DFT results

r2SCAN predicts that Cd substituting for Pd (12-fold site) in SrPd3P (C2/m) (1 in 18) has a lattice constant a of 8.451 Å, a lattice constant b of 8.358 Å, a lattice constant c of 5.336 Å, a mean distance from the doped site to its 2 nearest neighbours of 2.575 Å and a change in volume per atom of 1.482 %.
r2SCAN gives a neutral Hg-site vacancy (site 3 of 3) in Cd1 Hg3 S5 Zn1 (Cm) (30-atom cell, from the pure elements) a formation energy of 2.7 eV.
HSE06 predicts that a neutral In-site vacancy (site 1 of 6) in As1 In6 P4 Sb1 (P3m1) (36-atom cell) (remark: doubtful: the moment doesn't fit the electron count, so bands are partly filled on this k-mesh) has a calculated gap between filled and empty levels of 0.000 eV, a net spin moment of the cell of 2 μB and a largest spin moment on one atom of 0.425 μB.
HSE12s gives LaPtGe3 (I4mm) a density of states within about 0.4 eV of the Fermi level of 0.230 states/eV per atom.
AM05 gives a neutral Ge vacancy in SnPtGe (F-43m) (24-atom cell) a density of states within about 0.4 eV of the Fermi level of 0.365 states/eV per atom.
r²SCAN+SOC gives In-site Cd in In1 Mg1 Pd1 Ti1 (P4mm) (1 in 8) a density of states within about 0.4 eV of the Fermi level of 0.724 states/eV per atom.
HSE06 predicts that Zn-site Ag (site 2 of 3) in Au1 Sn3 Sr2 Zn4 (C222) (1 in 12) has a density of states within about 0.4 eV of the Fermi level of 0.284 states/eV per atom.
PBEsol gives LaCu2SnSb (P4/nmm) a volume of 21 Å³/atom.
r2SCAN gives FeCu8 (I4/mmm) (remark: not the ground state) a volume of 12 Å³/atom.
HSE06 gives the (11-20) surface of Ag1 Au2 Cu1 In1 (R3m) (4.5 Å film) (remark: doubtful: it includes the strain energy of another functional's geometry) a surface energy of 0.7 J/m2.
rev-vdW-DF2 gives the (1 0 0) surface of Ba1 Ga1 Pt1 (P4/nmm) (9.3 Å film) (remark: doubtful: it includes the strain energy of another functional's geometry) a surface energy of 0.7 J/m2.
BLYP gives the (1 1 0) surface of In1 Mg1 Ni1 Rh1 (F-43m) (8.8 Å film) a density of states within about 0.2 eV of the Fermi level of 0.529 states/eV per atom.
PBEsol predicts that Pb3Si3C4Ge2 (Cm) has a volume of 17 Å³/atom.
HSE06 predicts that Sn substituting for Ge in CuInGeO4 (Cc) (1 in 4) (remark: doubtful: it includes the strain energy of another functional's geometry) has a substitution energy of 1.4 eV.
r²SCAN+D4 predicts that Cd-site Ga (site 3 of 3) in Cd6 Cu1 In1 O8 (P-42m) (1 in 12) has a substitution energy of -2.1 eV.
r2SCAN gives PtAuMgAg (P2/m) (remark: doubtful) a density of states within about 0.4 eV of the Fermi level of 0.343 states/eV per atom.
LDA predicts that the (100) surface of MgZn2S2Te (Imm2) (4.0 Å film) (remark: doubtful: it includes the strain energy of another functional's geometry) has a surface energy of 0.5 J/m2.
r²SCAN+rVV10 predicts that the (1 1 0) surface of Ag1 C2 K1 (P4/mmm) (9.0 Å film) has an electron affinity of 2.7 eV.
r2SCAN gives the (0001) surface of Pt3 Sn1 (P63/mmc) (6.9 Å film) a calculated band gap of 0.0 eV.
HSE06 predicts that the (1 0 0) surface of Ag8 In3 (C2/m) (13.5 Å film) (remark: doubtful: it includes the strain energy of another functional's geometry) has a surface energy of 0.9 J/m2.
r²SCAN+rVV10 predicts that the (001) surface of WSi2O6 (C2/c) (4.8 Å film) has an ionization energy of 5.5 eV.
MS1 gives Ag1 Cs2 Cu1 Na4 O4 (Cmmm) (remark: doubtful: it includes the strain energy of another functional's geometry) a formation energy of -1.1 eV/atom.
PET-OMat-S (machine-learned potential) predicts that Cu4 Ni2 Sb7 Sn1 (Pm) has an elastic Debye temperature of 202.2 K.
MACE-MPA-0 (machine-learned potential) gives Ba1 Sr2 Zn1 (P4/mmm) a lowest optical phonon at the zone centre (negative if imaginary) of 42.12 cm⁻¹.